Computed values

Within HSE06 with spin–orbit coupling, an Al$_{x}$Ga$_{1-x}$As (x = 0.1875)/Al$_{0.6875}$Ga$_{0.3125}$As$_{0.875}$P$_{0.125}$ heterostructure grown on GaAs(001) is found to have an electron barrier from the first layer into the second of 0.0747 eV, a hole barrier from the first layer into the second of 0.340 eV, a calculated first layer's gap of 1.53 eV and a calculated second layer's gap of 1.95 eV.
Within HSE06 with spin–orbit coupling, a Zn$_{x}$Cd$_{1-x}$Se (x = 0.375)/Zn$_{x}$Cd$_{1-x}$Te (x = 0.375) heterostructure grown on GaSb(001) is found to have an electron barrier from the first layer into the second of 0.734 eV, a hole barrier from the first layer into the second of -0.806 eV, a calculated first layer's gap of 1.49 eV and a calculated second layer's gap of 1.41 eV.
Within HSE06 with spin–orbit coupling, a Zn$_{x}$Mg$_{1-x}$Se (x = 0.8125)/CdS$_{1-x}$Se$_{x}$ (x = 0.5625) heterostructure grown on InP(001) is found to have an electron barrier from the first layer into the second of -0.768 eV, a hole barrier from the first layer into the second of 0.104 eV, a calculated first layer's gap of 2.27 eV and a calculated second layer's gap of 1.60 eV.
Within HSE06 with spin–orbit coupling, a GaAs$_{1-x}$Sb$_{x}$ (x = 0.4375)/Al$_{x}$Ga$_{1-x}$As (x = 0.0625) heterostructure grown on GaAs(001) is found to have an electron barrier from the first layer into the second of -0.117 eV, a hole barrier from the first layer into the second of 0.624 eV, a calculated first layer's gap of 0.866 eV and a calculated second layer's gap of 1.37 eV.
CdS/CdSe on InP(001) was studied in HSE06 with spin–orbit coupling, where its electron barrier from the first layer into the second equals -0.134 eV, its hole barrier from the first layer into the second equals -0.654 eV, its calculated first layer's gap equals 2.09 eV and its calculated second layer's gap equals 1.30 eV.
Within HSE06 with spin–orbit coupling, a GaAs$_{1-x}$P$_{x}$ (x = 0.1875)/Al$_{x}$Ga$_{1-x}$As (x = 0.9375) heterostructure grown on GaAs(001) is found to have an electron barrier from the first layer into the second of 0.0230 eV, a hole barrier from the first layer into the second of 0.486 eV, a calculated first layer's gap of 1.46 eV and a calculated second layer's gap of 1.97 eV.
an In$_{x}$Ga$_{1-x}$As (x = 0.625)/In$_{0.4375}$Al$_{0.5625}$As$_{0.75}$Sb$_{0.25}$ heterostructure grown on In$_{0.5}$Al$_{0.5}$As(001) was studied in HSE06 with spin–orbit coupling, where its electron barrier from the first layer into the second equals 0.735 eV, its hole barrier from the first layer into the second equals -0.0252 eV, its calculated first layer's gap equals 0.540 eV and its calculated second layer's gap equals 1.25 eV.
Within a dielectric-dependent hybrid with spin–orbit coupling, a LaAl$_{x}$Sc$_{1-x}$O$_{3}$ (x = 0.75)/NaTa$_{x}$Sb$_{1-x}$O$_{3}$ (x = 0.5) heterostructure grown on LaAl$_{0.75}$Sc$_{0.25}$O$_{3}$(001) (remark: this method failed a lab check: barrier for electrons) is found to have an electron barrier from the first layer into the second of -1.06 eV.
Within HSE06 with spin–orbit coupling, a Zn$_{0.75}$Cd$_{0.1875}$Mg$_{0.0625}$S$_{0.125}$Se$_{0.875}$/magnesium sulfide heterostructure grown on GaAs(001) is found to have an electron barrier from the first layer into the second of 0.773 eV, a hole barrier from the first layer into the second of 1.57 eV, a calculated first layer's gap of 2.19 eV and a calculated second layer's gap of 4.53 eV.
Within HSE06 with spin–orbit coupling, a Zn$_{x}$Cd$_{1-x}$Se (x = 0.5)/Zn$_{0.4375}$Cd$_{0.1875}$Mg$_{0.375}$S heterostructure grown on Zn$_{0.75}$Cd$_{0.25}$Se(001) is found to have an electron barrier from the first layer into the second of 0.584 eV, a hole barrier from the first layer into the second of 0.840 eV, a calculated first layer's gap of 1.73 eV and a calculated second layer's gap of 3.16 eV.
Within HSE06 with spin–orbit coupling, an In$_{x}$Ga$_{1-x}$As (x = 0.25)/In$_{0.4375}$Al$_{0.0625}$Ga$_{0.5}$As$_{0.875}$Sb$_{0.125}$ heterostructure grown on In$_{0.625}$Ga$_{0.375}$As(001) is found to have an electron barrier from the first layer into the second of 0.0267 eV, a hole barrier from the first layer into the second of -0.00849 eV, a calculated first layer's gap of 0.514 eV and a calculated second layer's gap of 0.532 eV.
a K$_{x}$Ag$_{1-x}$NbO$_{3}$ (x = 0.5)/strontium titanate heterostructure grown on KTa$_{0.5}$Sb$_{0.5}$O$_{3}$(001) was studied in a dielectric-dependent hybrid with spin–orbit coupling (remark: this method failed a lab check: barrier for electrons), where its electron barrier from the first layer into the second equals 0.551 eV.